Simulation summary

When monoclinic La3SbO3 (space group No. 12) is calculated with HSE06, on the structure from r2SCANh, the electronic permittivity in HSE06 is 7.38.